Relaxed structures from a DFT study of Y at the coincidence interface of Cu(111) with Al-terminated α-Al2O3(0001)

They can include metastable forms and reference structures, such as a clean host or a free molecule. Learned potentials proposed many of the starting structures, and made any amorphous part.

A periodic cell (Cu107Y), relaxed in r2SCAN:
108
Lattice="10.727 0 0 0 10.727 0 0 0 10.727" pbc="T T T"
Cu 3.594 0.001 0.001
Y 7.151 -0.001 0
Cu 1.786 1.785 0
Cu 5.254 1.895 0.003
Cu 9.047 1.896 0.001
Cu 0.042 3.62 0
Cu 3.532 3.619 0.001
Cu 7.151 3.553 0.002
Cu 1.787 5.363 0
Cu 5.367 5.362 0.001
Cu 8.934 5.364 -0.001
Cu 3.533 7.106 0
Cu 1.788 8.941 0
Cu 10.708 10.726 -0.001
Cu 1.784 -0.001 1.786
Cu 0.024 1.806 1.805
Cu 3.549 1.804 1.806
Cu 1.788 3.585 1.799
Cu 5.345 3.6 1.808
Cu 8.955 3.604 1.805
Cu 0.008 5.364 1.799
Cu 3.566 5.364 1.8
Cu 7.15 5.364 1.783
Cu 1.786 7.142 1.798
Cu 5.346 7.126 1.806
Cu 8.955 7.125 1.805
Cu 0.024 8.921 1.805
Cu 3.549 8.921 1.804
Cu 5.256 -0.001 1.896
Cu 9.046 0 1.896
Cu 7.152 1.895 1.898
Cu 7.149 8.832 1.897
Cu 0.043 0 3.619
Cu 3.531 0 3.619
Cu 1.786 1.798 3.585
Cu 5.346 1.805 3.603
Cu 8.955 1.806 3.601
Cu 0.007 3.585 3.584
Cu 3.565 3.584 3.585
Cu 7.151 3.62 3.619
Cu 1.786 5.364 3.584
Cu 5.352 5.364 3.585
Cu 8.95 5.364 3.585
Cu 0.008 7.143 3.584
Cu 3.567 7.142 3.585
Cu 7.151 7.108 3.62
Cu 1.788 8.927 3.585
Cu 5.346 8.921 3.602
Cu 8.954 8.922 3.602
Cu 7.152 10.726 3.558
Cu 1.787 0 5.364
Cu 5.365 -0.001 5.366
Cu 8.936 0 5.361
Cu 0.008 1.798 5.363
Cu 3.566 1.8 5.364
Cu 7.151 1.787 5.362
Cu 1.786 3.584 5.363
Cu 5.353 3.585 5.364
Cu 8.95 3.585 5.364
Cu 0.008 5.365 5.363
Cu 3.567 5.362 5.364
Cu 7.151 5.363 5.364
Cu 1.788 7.143 5.364
Cu 5.351 7.141 5.363
Cu 8.948 7.142 5.364
Cu 0.008 8.927 5.363
Cu 3.567 8.928 5.364
Cu 7.151 8.94 5.365
Cu 0.043 0 7.108
Cu 3.532 0 7.108
Cu 1.787 1.799 7.142
Cu 5.347 1.805 7.125
Cu 8.956 1.805 7.125
Cu 0.008 3.584 7.142
Cu 3.567 3.584 7.143
Cu 7.151 3.618 7.107
Cu 1.788 5.362 7.143
Cu 5.351 5.363 7.142
Cu 8.949 5.363 7.142
Cu 0.009 7.142 7.142
Cu 3.567 7.141 7.143
Cu 7.15 7.106 7.108
Cu 1.788 8.929 7.142
Cu 5.346 8.92 7.126
Cu 8.956 8.922 7.124
Cu 7.15 0.001 7.17
Cu 5.255 -0.001 8.831
Cu 9.045 0 8.831
Cu 7.152 1.894 8.83
Cu 7.149 8.832 8.829
Cu 1.79 0 8.941
Cu 0.026 1.806 8.923
Cu 3.55 1.806 8.922
Cu 1.788 3.584 8.929
Cu 5.347 3.602 8.922
Cu 8.956 3.6 8.921
Cu 0.009 5.363 8.928
Cu 3.566 5.363 8.928
Cu 7.152 5.362 8.944
Cu 1.787 7.141 8.928
Cu 5.347 7.122 8.922
Cu 8.956 7.126 8.919
Cu 0.026 8.922 8.921
Cu 3.55 8.92 8.922
Cu 0.043 7.108 10.726
Cu 7.15 7.174 10.725
Cu 5.254 8.831 10.726
Cu 9.048 8.831 10.724

A periodic cell (Cu108Y), relaxed in r2SCAN:
109
Lattice="10.727 0 0 0 10.727 0 0 0 10.727" pbc="T T T"
Cu 8.929 1.793 0.002
Cu 10.725 3.584 0.002
Cu 10.723 7.16 -0.001
Cu 3.58 10.725 0.002
Cu 3.764 3.765 0.074
Cu 8.754 8.746 0.072
Y 0.893 0.886 0.902
Cu 8.746 3.762 1.718
Cu 3.762 8.748 1.714
Cu 8.928 0.002 1.789
Cu 3.581 1.789 1.789
Cu 7.158 1.79 1.791
Cu 1.788 3.584 1.791
Cu 5.407 3.592 1.828
Cu 3.586 5.413 1.829
Cu 7.101 5.412 1.806
Cu 10.722 5.351 1.791
Cu 5.411 7.104 1.804
Cu 8.922 7.105 1.83
Cu 1.786 7.163 1.789
Cu 7.104 8.926 1.826
Cu 10.722 8.932 1.788
Cu 5.349 10.725 1.79
Cu 10.276 2.248 2.245
Cu 2.247 10.271 2.251
Cu 10.725 -0.001 3.584
Cu 1.788 1.789 3.586
Cu 5.408 1.83 3.592
Cu 3.572 3.577 3.577
Cu 7.143 3.603 3.604
Cu 1.825 5.413 3.59
Cu 5.36 5.366 3.602
Cu 8.91 5.369 3.604
Cu 3.598 7.148 3.603
Cu 10.682 7.105 3.59
Cu 7.149 7.153 3.601
Cu 5.365 8.915 3.602
Cu 8.938 8.943 3.577
Cu 7.101 10.689 3.591
Cu 3.766 0.079 3.769
Cu 8.747 1.717 3.761
Cu 0.072 3.768 3.77
Cu 1.708 8.748 3.767
Cu 3.587 1.83 5.413
Cu 7.101 1.805 5.413
Cu 10.723 1.792 5.352
Cu 1.825 3.592 5.412
Cu 5.361 3.601 5.366
Cu 8.91 3.603 5.37
Cu 3.597 5.366 5.366
Cu 7.137 5.375 5.374
Cu 10.709 5.414 5.416
Cu 1.8 7.104 5.416
Cu 5.37 7.146 5.375
Cu 8.912 7.153 5.365
Cu 3.597 8.915 5.369
Cu 7.149 8.916 5.365
Cu 10.684 8.926 5.412
Cu 1.786 10.724 5.351
Cu 5.409 10.712 5.414
Cu 8.923 10.689 5.411
Cu 5.407 1.804 7.107
Cu 8.924 1.829 7.105
Cu 3.599 3.604 7.148
Cu 10.684 3.59 7.104
Cu 1.801 5.412 7.107
Cu 5.37 5.375 7.143
Cu 7.139 7.143 7.143
Cu 10.709 7.106 7.108
Cu 1.821 8.927 7.107
Cu 8.91 8.914 7.148
Cu 3.584 10.689 7.105
Cu 7.1 10.714 7.104
Cu 10.723 0 7.164
Cu 1.786 1.79 7.16
Cu 7.148 3.601 7.152
Cu 8.912 5.365 7.152
Cu 3.596 7.153 7.153
Cu 5.36 8.916 7.152
Cu 8.747 0.074 8.745
Cu 3.755 1.718 8.752
Cu 1.713 3.76 8.751
Cu 0.065 8.754 8.758
Cu 1.782 0.002 8.933
Cu 7.103 1.829 8.926
Cu 10.725 1.79 8.933
Cu 5.365 3.603 8.913
Cu 8.938 3.577 8.941
Cu 3.598 5.369 8.914
Cu 7.148 5.365 8.916
Cu 10.686 5.408 8.926
Cu 1.824 7.107 8.926
Cu 8.91 7.144 8.914
Cu 5.361 7.153 8.916
Cu 3.571 8.944 8.941
Cu 7.145 8.915 8.914
Cu 5.407 10.689 8.927
Cu 2.237 2.244 10.282
Cu 10.261 10.284 10.273
Cu 7.163 -0.001 10.725
Cu 5.35 1.79 10.726
Cu 7.1 3.59 10.687
Cu 1.787 5.352 10.725
Cu 5.409 5.413 10.712
Cu 8.923 5.408 10.689
Cu 3.587 7.106 10.685
Cu 7.102 7.104 10.713
Cu 1.783 8.933 10.726
Cu 5.408 8.927 10.687

A periodic cell (Al32Cu94O48Y), relaxed in r2SCAN with the first 29 atoms held:
175
Lattice="8.8491 2.1896 0 -6.3208 6.5688 0 0 0 25.072" pbc="T T T"
O 0.329 1.472 20.946
O -5.209 5.547 20.946
O 1.09 8.306 20.946
O -2.054 2.278 20.986
O 4.766 2.576 20.965
O 2.378 3.343 20.965
O -0.176 3.919 20.971
O -2.837 4.761 20.971
O 4.236 5.027 20.965
O 1.584 5.838 20.986
O -0.777 6.645 20.971
O -3.319 7.209 20.986
Al 1.89 1.812 21.514
Al 6.335 2.918 21.514
Al -1.263 5.108 21.515
Al 3.155 6.215 21.514
Cu -2.489 2.88 23.58
Cu 0.013 2.957 23.582
Cu -3.765 5.079 23.582
Cu 1.279 5.161 23.58
Cu -2.58 7.284 23.58
Cu -0.038 7.289 23.582
Cu 2.517 2.939 23.73
Cu 5.046 2.898 23.73
Cu 3.817 5.109 23.73
Cu 1.235 0.764 23.788
Cu 7.571 2.875 23.788
Cu 2.574 7.307 23.788
Cu -1.263 5.108 23.91
Cu -3.83 6.506 0.647
Cu 1.183 6.534 0.636
Cu 3.726 2.149 0.65
Cu 6.266 2.133 0.679
Cu -1.305 2.181 0.653
Cu 1.194 2.176 0.686
Cu -2.606 4.308 0.675
Cu -0.009 4.334 0.693
Cu 5.015 4.335 0.665
Cu 2.476 4.366 0.655
Cu 3.763 6.539 0.698
Cu -1.337 6.58 0.687
Cu 2.481 8.727 0.732
Cu 2.422 1.385 2.709
Cu 4.944 1.407 2.727
Cu -1.361 3.584 2.732
Cu 1.171 3.583 2.741
Cu 3.683 3.583 2.708
Cu 6.228 3.583 2.715
Cu -2.627 5.761 2.72
Cu -0.112 5.774 2.716
Cu 2.417 5.782 2.712
Cu 4.953 5.76 2.745
Cu 1.157 7.963 2.731
Cu -0.102 1.402 2.751
Cu -5.149 5.77 2.751
Cu 1.117 0.637 4.806
Cu -2.674 2.819 4.799
Cu -0.15 2.826 4.814
Cu 2.372 2.822 4.784
Cu 4.898 2.83 4.766
Cu 7.434 2.833 4.8
Cu -3.934 5.009 4.8
Cu -1.414 5.003 4.801
Cu 1.101 5.014 4.779
Cu 3.629 5.011 4.776
Cu -2.683 7.195 4.772
Cu -0.16 7.204 4.766
Cu 2.37 7.212 4.787
Cu 3.577 2.057 6.814
Cu 6.111 2.072 6.809
Cu 4.85 4.247 6.826
Cu 2.306 4.26 6.839
Cu -1.464 6.43 6.832
Cu 1.044 6.44 6.822
Cu 3.585 6.446 6.823
Cu -1.454 2.078 6.902
Cu 1.065 2.073 6.884
Cu -2.722 4.24 6.88
Cu -0.211 4.243 6.894
Cu -3.988 6.445 6.865
Cu 2.33 8.649 6.859
Cu 4.787 1.298 8.825
Cu 3.51 3.488 8.839
Cu 1.005 7.857 8.831
Cu 6.092 3.495 8.896
Cu 4.793 5.645 8.868
Cu -5.31 5.683 8.895
Cu -2.772 5.69 8.907
Cu -0.268 5.651 8.942
Cu 2.246 5.699 8.878
Cu -0.206 1.334 8.98
Cu 2.267 1.31 8.951
Cu 0.983 3.509 8.981
Cu -1.519 3.48 9.072
Cu 7.39 2.632 10.845
Cu 4.719 2.715 10.819
Cu -4.087 4.824 10.856
Cu 3.412 4.932 10.871
Cu -0.392 7.138 10.862
Cu 2.261 7.113 10.944
Cu 2.179 2.772 10.98
Cu -2.829 7.191 11.011
Cu 1.019 0.451 11.101
Cu 5.9 4.875 11.091
Cu -1.665 4.989 11.069
Cu 0.924 4.958 11.136
Y -0.466 2.654 12.423
Cu 6.107 2.973 12.714
Cu 3.634 3.567 12.773
Cu -3.747 5.968 12.833
Cu 0.78 6.853 12.808
Al -3.197 3.329 13.614
Al -6.241 6.486 13.596
Al -1.898 7.655 13.603
Al 1.37 4.504 13.684
O -1.024 1.175 14.211
O -1.571 3.629 14.241
O 0.817 2.922 14.263
O -4.212 4.511 14.34
O -0.336 8.041 14.312
O 3.402 2.283 14.357
O 5.272 3.994 14.393
O 2.912 4.731 14.377
O 0.228 5.583 14.404
O -2.358 6.175 14.368
O -4.757 6.926 14.382
O 2.059 7.237 14.373
Al 1.922 1.856 15.29
Al -1.252 5.115 15.291
Al 3.208 6.223 15.332
Al 6.373 2.928 15.351
Al -0.604 2.583 15.588
Al 3.834 3.656 15.639
Al -3.769 5.867 15.636
Al 0.656 6.928 15.647
O 0.529 1.504 16.504
O 7.336 1.905 16.533
O 2.308 3.204 16.535
O -0.261 4.095 16.52
O 6.763 4.298 16.527
O -2.617 4.77 16.532
O 2.897 0.827 16.556
O 4.981 2.59 16.565
O 4.178 5.189 16.561
O 1.816 5.871 16.563
O -0.855 6.484 16.554
O 3.584 7.578 16.558
Al 0.027 0.017 17.459
Al 4.441 1.102 17.475
Al -3.132 3.292 17.469
Al 1.28 4.386 17.468
Al 1.917 1.837 17.907
Al 6.332 2.921 17.935
Al -1.252 5.12 17.91
Al 3.178 6.207 17.927
O -0.96 1.047 18.75
O 0.86 3.022 18.749
O 3.466 2.139 18.767
O -1.762 3.617 18.76
O 5.295 4.119 18.766
O -4.116 4.329 18.762
O 2.66 4.706 18.77
O 0.301 5.416 18.762
O -2.298 6.307 18.766
O -4.923 6.907 18.752
O 2.125 7.402 18.757
O -0.498 7.987 18.764
Al -0.629 2.558 19.808
Al 3.798 3.651 19.821
Al -3.785 5.845 19.81
Al 0.641 6.93 19.812
Al 0.003 0 20.03
Al 4.435 1.1 20.048
Al -3.165 3.29 20.047
Al 1.269 4.37 20.045

A periodic cell (Al32Cu94O48Y), relaxed in r2SCAN with the first 29 atoms held:
175
Lattice="8.8491 2.1896 0 -6.3208 6.5688 0 0 0 25.072" pbc="T T T"
O 0.329 1.472 20.946
O -5.209 5.547 20.946
O 1.09 8.306 20.946
O -2.054 2.278 20.986
O 4.766 2.576 20.965
O 2.378 3.343 20.965
O -0.176 3.919 20.971
O -2.837 4.761 20.971
O 4.236 5.027 20.965
O 1.584 5.838 20.986
O -0.777 6.645 20.971
O -3.319 7.209 20.986
Al 1.89 1.812 21.514
Al 6.335 2.918 21.514
Al -1.263 5.108 21.515
Al 3.155 6.215 21.514
Cu -2.489 2.88 23.58
Cu 0.013 2.957 23.582
Cu -3.765 5.079 23.582
Cu 1.279 5.161 23.58
Cu -2.58 7.284 23.58
Cu -0.038 7.289 23.582
Cu 2.517 2.939 23.73
Cu 5.046 2.898 23.73
Cu 3.817 5.109 23.73
Cu 1.235 0.764 23.788
Cu 7.571 2.875 23.788
Cu 2.574 7.307 23.788
Cu -1.263 5.108 23.91
Cu -1.249 2.214 0.646
Cu -3.774 6.542 0.646
Cu 1.237 6.565 0.646
Cu 1.249 2.205 0.688
Cu 3.779 2.182 0.659
Cu 6.316 2.164 0.688
Cu -2.556 4.34 0.685
Cu 0.048 4.37 0.684
Cu 2.534 4.394 0.659
Cu 5.072 4.366 0.659
Cu -6.319 6.567 0.728
Cu -1.279 6.611 0.684
Cu 3.819 6.573 0.688
Cu 2.524 1.446 2.713
Cu 0 1.461 2.741
Cu 5.049 1.465 2.739
Cu -1.259 3.65 2.722
Cu 1.278 3.646 2.739
Cu 3.793 3.644 2.717
Cu 6.331 3.643 2.713
Cu -5.05 5.83 2.74
Cu -2.524 5.826 2.721
Cu -0.007 5.833 2.722
Cu 2.525 5.841 2.713
Cu 5.052 5.821 2.739
Cu 1.259 8.018 2.74
Cu 1.266 0.72 4.793
Cu -2.525 2.91 4.784
Cu -0.003 2.916 4.787
Cu 2.531 2.91 4.786
Cu 5.055 2.917 4.785
Cu 7.584 2.916 4.793
Cu -3.79 5.101 4.787
Cu -1.265 5.101 4.796
Cu 1.262 5.107 4.785
Cu 3.787 5.099 4.785
Cu -2.533 7.287 4.785
Cu -0.004 7.289 4.786
Cu 2.524 7.291 4.794
Cu 1.259 2.18 6.837
Cu 3.78 2.179 6.844
Cu 6.318 2.179 6.837
Cu -2.532 4.377 6.85
Cu 2.528 4.378 6.845
Cu 5.058 4.364 6.845
Cu 3.789 6.563 6.837
Cu 2.525 8.75 6.848
Cu -1.271 2.185 6.866
Cu -0.009 4.367 6.85
Cu -3.792 6.56 6.865
Cu -1.263 6.556 6.851
Cu 1.259 6.557 6.864
Cu -0.002 1.441 8.9
Cu 5.028 1.448 8.868
Cu 2.499 1.456 8.936
Cu 3.788 3.637 8.895
Cu 6.323 3.614 8.938
Cu -1.304 3.662 8.937
Cu 1.273 3.662 8.87
Cu -5.067 5.83 8.902
Cu -2.495 5.847 8.937
Cu -0.007 5.785 8.936
Cu 2.543 5.846 8.934
Cu 5.066 5.807 8.868
Cu 1.266 8.023 8.9
Cu 0.071 2.958 10.824
Cu -3.787 5.004 10.828
Cu -0.085 7.325 10.824
Cu 1.218 0.717 11.034
Cu -2.551 2.825 11.049
Cu 5.022 2.848 10.964
Cu 7.603 2.869 11.035
Cu 2.491 2.962 10.965
Cu 1.342 5.12 11.048
Cu 3.855 5.097 10.959
Cu -2.593 7.344 11.046
Cu 2.548 7.322 11.03
Y -1.264 5.1 12.281
Cu -0.852 2.278 12.805
Cu 3.792 3.644 12.844
Cu -3.916 6.153 12.806
Cu 0.973 6.875 12.805
Al 4.479 1.222 13.581
Al 1.353 4.263 13.582
Al 5.548 5.45 13.582
Al 2.53 8.755 13.636
O -1.669 3.684 14.164
O 0.169 5.465 14.162
O -2.291 6.166 14.163
O -1.054 1.16 14.403
O 3.36 2.276 14.373
O 0.756 2.839 14.358
O 5.196 3.955 14.373
O -4.237 4.49 14.358
O 2.825 4.706 14.373
O -4.784 6.897 14.402
O 2.048 7.259 14.402
O -0.31 7.988 14.358
Al 1.902 1.828 15.318
Al 6.313 2.917 15.318
Al -1.264 5.106 15.294
Al 3.165 6.194 15.318
Al -0.604 2.528 15.633
Al -3.826 5.824 15.634
Al 0.64 6.967 15.633
Al 3.793 3.646 15.65
O 2.899 0.784 16.527
O -0.285 4.087 16.503
O 6.719 4.303 16.527
O -2.636 4.769 16.503
O 1.762 5.853 16.526
O -0.869 6.463 16.503
O 0.533 1.478 16.57
O 7.301 1.907 16.57
O 4.949 2.582 16.564
O 2.293 3.178 16.564
O 4.138 5.18 16.564
O 3.545 7.554 16.57
Al -3.159 3.285 17.464
Al 1.262 4.376 17.464
Al -1.893 7.659 17.464
Al 2.529 8.756 17.48
Al 1.897 1.825 17.924
Al 6.32 2.916 17.924
Al -1.263 5.107 17.911
Al 3.163 6.201 17.924
O -0.976 1.041 18.763
O 3.453 2.126 18.766
O 0.846 3.022 18.756
O -1.774 3.611 18.753
O 5.281 4.114 18.766
O -4.124 4.324 18.756
O 2.646 4.703 18.766
O 0.288 5.413 18.753
O -2.304 6.298 18.753
O -4.929 6.892 18.763
O 2.115 7.39 18.763
O -0.511 7.977 18.756
Al -0.635 2.554 19.812
Al 3.793 3.648 19.82
Al -3.789 5.841 19.812
Al 0.635 6.929 19.812
Al 4.433 1.1 20.046
Al 1.266 4.369 20.046
Al 5.681 5.476 20.046
Al -6.32 6.568 20.037

A periodic cell (Al32Cu94O48Y), relaxed in r2SCAN with the first 29 atoms held:
175
Lattice="8.8491 2.1896 0 -6.3208 6.5688 0 0 0 25.072" pbc="T T T"
O 0.329 1.472 20.946
O -5.209 5.547 20.946
O 1.09 8.306 20.946
O -2.054 2.278 20.986
O 4.766 2.576 20.965
O 2.378 3.343 20.965
O -0.176 3.919 20.971
O -2.837 4.761 20.971
O 4.236 5.027 20.965
O 1.584 5.838 20.986
O -0.777 6.645 20.971
O -3.319 7.209 20.986
Al 1.89 1.812 21.514
Al 6.335 2.918 21.514
Al -1.263 5.108 21.515
Al 3.155 6.215 21.514
Cu -2.489 2.88 23.58
Cu 0.013 2.957 23.582
Cu -3.765 5.079 23.582
Cu 1.279 5.161 23.58
Cu -2.58 7.284 23.58
Cu -0.038 7.289 23.582
Cu 2.517 2.939 23.73
Cu 5.046 2.898 23.73
Cu 3.817 5.109 23.73
Cu 1.235 0.764 23.788
Cu 7.571 2.875 23.788
Cu 2.574 7.307 23.788
Cu -1.263 5.108 23.91
Cu -1.212 2.193 0.631
Cu 3.812 2.161 0.641
Cu 5.107 4.349 0.645
Cu 2.569 4.372 0.649
Cu -3.739 6.521 0.625
Cu 1.271 6.542 0.631
Cu 6.35 2.143 0.67
Cu 1.286 2.185 0.674
Cu -2.523 4.315 0.675
Cu 0.082 4.348 0.658
Cu -6.285 6.546 0.712
Cu -1.244 6.593 0.674
Cu 3.854 6.552 0.669
Cu 0.069 1.419 2.709
Cu 2.594 1.411 2.681
Cu 5.118 1.431 2.709
Cu -1.194 3.607 2.694
Cu 1.339 3.607 2.706
Cu 3.862 3.607 2.69
Cu 6.399 3.606 2.689
Cu -4.979 5.79 2.706
Cu -2.46 5.788 2.694
Cu 0.059 5.793 2.687
Cu 2.595 5.801 2.688
Cu 5.119 5.782 2.723
Cu 1.329 7.977 2.705
Cu 1.377 0.662 4.739
Cu 0.089 2.845 4.742
Cu 2.62 2.866 4.736
Cu 5.154 2.865 4.749
Cu 7.689 2.853 4.749
Cu -1.169 5.04 4.745
Cu 1.358 5.047 4.735
Cu -2.43 7.238 4.736
Cu 0.097 7.232 4.73
Cu 2.632 7.233 4.746
Cu -2.427 2.85 4.762
Cu -3.689 5.045 4.762
Cu 3.887 5.042 4.761
Cu -1.146 2.082 6.831
Cu 1.388 2.097 6.781
Cu 3.872 2.136 6.765
Cu 6.45 2.108 6.772
Cu -2.397 4.298 6.815
Cu 0.12 4.254 6.764
Cu 2.645 4.316 6.811
Cu 5.187 4.285 6.824
Cu -6.155 6.494 6.775
Cu -3.636 6.495 6.817
Cu -1.129 6.483 6.77
Cu 1.394 6.485 6.776
Cu 3.924 6.485 6.807
Cu 5.088 1.435 8.705
Cu 0.177 5.619 8.747
Cu 1.506 7.973 8.748
Cu 1.442 3.519 8.826
Cu -4.849 5.739 8.84
Cu 5.224 5.715 8.841
Cu 0.175 1.346 8.871
Cu 2.658 1.347 8.917
Cu -1.138 3.511 8.865
Cu 6.476 3.499 8.941
Cu 3.927 3.574 8.871
Cu -2.308 5.766 8.884
Cu 2.677 5.759 8.893
Cu 0.08 7.225 10.385
Cu 0.237 2.818 10.825
Cu -3.546 4.924 10.809
Cu 2.712 2.778 10.932
Cu 3.996 5.024 10.913
Cu 2.758 7.233 10.904
Cu 1.441 0.594 11.014
Cu 5.212 2.743 11.011
Cu -2.385 2.775 11.009
Cu -1.028 4.948 10.955
Cu 1.489 4.933 11.002
Cu 7.811 2.793 11.076
Cu -2.318 7.15 11.148
Cu -0.845 2.46 12.822
Cu 3.828 3.667 12.831
Cu -3.799 5.961 12.828
Y 0.587 6.948 12.779
Al 0.081 0.121 13.634
Al 1.284 4.244 13.623
Al 5.658 5.49 13.617
Al 4.242 1.139 13.677
O -4.244 4.493 14.309
O 0.231 5.509 14.344
O 2.034 7.334 14.331
O -1.1 1.15 14.388
O 3.291 2.348 14.398
O 0.719 2.806 14.351
O -1.643 3.616 14.356
O 5.175 3.988 14.361
O 2.781 4.744 14.351
O -2.377 6.164 14.397
O -4.728 6.928 14.398
O -0.449 7.988 14.351
Al 6.273 2.929 15.315
Al -1.271 5.094 15.309
Al 3.155 6.234 15.282
Al 1.866 1.847 15.363
Al -0.665 2.549 15.639
Al 3.764 3.682 15.647
Al -3.788 5.846 15.649
Al 0.616 6.938 15.711
O 4.131 5.207 16.548
O 1.778 5.872 16.544
O 3.54 7.578 16.54
O 2.867 0.815 16.577
O 0.498 1.494 16.571
O 7.279 1.906 16.552
O 4.918 2.59 16.557
O 2.27 3.204 16.574
O -0.293 4.088 16.55
O 6.69 4.282 16.562
O -2.648 4.77 16.561
O -0.884 6.468 16.558
Al 4.411 1.103 17.482
Al 8.839 2.195 17.471
Al 1.248 4.387 17.481
Al 5.676 5.479 17.476
Al 1.888 1.831 17.939
Al 6.306 2.929 17.924
Al -1.278 5.107 17.924
Al 3.16 6.207 17.912
O -0.985 1.04 18.764
O 3.445 2.135 18.78
O 0.842 3.024 18.771
O -1.783 3.609 18.773
O 5.267 4.119 18.772
O -4.138 4.327 18.763
O 2.641 4.711 18.769
O 0.282 5.418 18.767
O -2.31 6.305 18.774
O -4.94 6.893 18.766
O 2.109 7.396 18.754
O -0.517 7.989 18.761
Al -0.639 2.555 19.813
Al 3.789 3.652 19.821
Al -3.792 5.842 19.812
Al 0.632 6.932 19.81
Al -0.001 0 20.033
Al 4.431 1.101 20.05
Al 1.264 4.371 20.049
Al 5.679 5.478 20.048

A periodic cell (Al32Cu94O48Y), relaxed in r2SCAN with the first 29 atoms held:
175
Lattice="8.8491 2.1896 0 -6.3208 6.5688 0 0 0 25.072" pbc="T T T"
O 0.329 1.472 20.946
O -5.209 5.547 20.946
O 1.09 8.306 20.946
O -2.054 2.278 20.986
O 4.766 2.576 20.965
O 2.378 3.343 20.965
O -0.176 3.919 20.971
O -2.837 4.761 20.971
O 4.236 5.027 20.965
O 1.584 5.838 20.986
O -0.777 6.645 20.971
O -3.319 7.209 20.986
Al 1.89 1.812 21.514
Al 6.335 2.918 21.514
Al -1.263 5.108 21.515
Al 3.155 6.215 21.514
Cu -2.489 2.88 23.58
Cu 0.013 2.957 23.582
Cu -3.765 5.079 23.582
Cu 1.279 5.161 23.58
Cu -2.58 7.284 23.58
Cu -0.038 7.289 23.582
Cu 2.517 2.939 23.73
Cu 5.046 2.898 23.73
Cu 3.817 5.109 23.73
Cu 1.235 0.764 23.788
Cu 7.571 2.875 23.788
Cu 2.574 7.307 23.788
Cu -1.263 5.108 23.91
Cu -1.247 2.212 0.626
Cu 3.775 2.179 0.638
Cu 2.533 4.394 0.639
Cu 5.073 4.364 0.639
Cu -3.777 6.539 0.626
Cu 1.235 6.565 0.625
Cu 1.246 2.204 0.668
Cu 6.316 2.16 0.668
Cu -2.558 4.335 0.662
Cu 0.051 4.37 0.662
Cu -1.284 6.613 0.662
Cu 3.819 6.573 0.668
Cu 2.53 8.755 0.715
Cu 2.519 1.442 2.677
Cu 0 1.459 2.713
Cu 5.045 1.461 2.698
Cu -1.255 3.646 2.68
Cu 1.278 3.647 2.699
Cu 3.792 3.642 2.677
Cu 6.334 3.639 2.677
Cu -5.051 5.827 2.713
Cu -2.53 5.821 2.679
Cu -0.009 5.837 2.68
Cu 2.524 5.844 2.677
Cu 5.053 5.816 2.699
Cu 1.258 8.017 2.712
Cu -2.514 2.905 4.723
Cu 0.004 2.916 4.739
Cu 2.526 2.907 4.722
Cu 5.056 2.91 4.723
Cu -3.793 5.088 4.739
Cu -1.266 5.098 4.725
Cu 1.257 5.115 4.722
Cu 3.788 5.099 4.722
Cu -2.542 7.275 4.721
Cu -0.012 7.292 4.739
Cu 1.262 0.712 4.758
Cu 7.589 2.913 4.758
Cu 2.52 7.293 4.758
Cu 3.776 2.159 6.741
Cu 2.516 4.383 6.742
Cu 5.072 4.364 6.743
Cu -1.243 2.19 6.805
Cu 1.266 2.17 6.783
Cu 6.319 2.186 6.783
Cu -2.515 4.366 6.769
Cu -0.012 4.381 6.769
Cu -3.798 6.525 6.803
Cu -1.279 6.54 6.768
Cu 1.233 6.572 6.802
Cu 3.779 6.553 6.781
Cu 2.524 8.745 6.833
Cu 5.026 1.401 8.747
Cu 3.786 3.63 8.704
Cu 1.239 3.675 8.75
Cu 5.098 5.822 8.746
Cu 2.52 1.372 8.821
Cu 6.377 3.667 8.825
Cu 2.461 5.861 8.817
Cu 0.027 1.438 8.887
Cu -1.284 3.66 8.873
Cu -5.08 5.794 8.89
Cu -2.504 5.821 8.878
Cu -0.023 5.795 8.873
Cu 1.243 8.043 8.89
Cu 5.099 2.84 10.634
Cu 2.452 2.885 10.636
Cu 3.807 5.157 10.623
Cu 0.042 2.98 10.792
Cu -3.754 5.005 10.802
Cu -0.101 7.275 10.796
Cu 1.233 0.704 11.042
Cu 7.596 2.88 11.048
Cu -1.272 5.085 11.049
Cu 2.531 7.301 11.039
Cu -2.577 2.861 11.107
Cu 1.31 5.073 11.111
Cu -2.546 7.333 11.107
Cu -0.823 2.371 12.806
Y 3.793 3.649 12.794
Cu -3.851 6.079 12.809
Cu 0.88 6.855 12.807
Al -6.319 6.566 13.627
Al -3.054 3.425 13.658
Al 1.089 4.395 13.66
Al -1.824 7.499 13.657
O 3.434 2.208 14.349
O 0.797 2.837 14.326
O -4.258 4.457 14.325
O -0.328 8.026 14.325
O -1.053 1.164 14.383
O -1.535 3.628 14.404
O 5.219 4.056 14.351
O 2.727 4.678 14.352
O 0.154 5.611 14.405
O -2.408 6.083 14.405
O -4.781 6.896 14.383
O 2.046 7.259 14.382
Al 1.908 1.815 15.305
Al 6.323 2.93 15.305
Al 3.15 6.197 15.305
Al -1.263 5.107 15.38
Al -0.613 2.548 15.645
Al -3.805 5.824 15.646
Al 0.628 6.95 15.646
Al 3.794 3.648 15.714
O 4.95 2.578 16.549
O 2.289 3.181 16.549
O 4.142 5.184 16.549
O 2.883 0.8 16.556
O 0.531 1.482 16.559
O 7.3 1.905 16.559
O -0.274 4.081 16.581
O 6.715 4.283 16.556
O -2.647 4.764 16.581
O 1.783 5.861 16.557
O -0.869 6.477 16.581
O 3.55 7.556 16.559
Al -3.156 3.28 17.484
Al 1.266 4.382 17.484
Al -6.32 6.567 17.468
Al -1.899 7.66 17.484
Al 1.894 1.818 17.921
Al 6.328 2.918 17.921
Al -1.263 5.108 17.948
Al 3.158 6.208 17.922
O -0.971 1.041 18.763
O 3.451 2.132 18.767
O 0.857 3.017 18.767
O -1.776 3.607 18.781
O 5.278 4.109 18.767
O -4.134 4.317 18.767
O 2.652 4.703 18.767
O 0.293 5.414 18.782
O -2.307 6.303 18.782
O -4.931 6.888 18.763
O 2.113 7.395 18.763
O -0.512 7.989 18.767
Al -0.633 2.553 19.813
Al 3.793 3.648 19.82
Al -3.791 5.84 19.813
Al 0.635 6.932 19.813
Al -6.32 6.568 20.032
Al 4.432 1.1 20.05
Al 1.267 4.369 20.05
Al 5.681 5.476 20.05
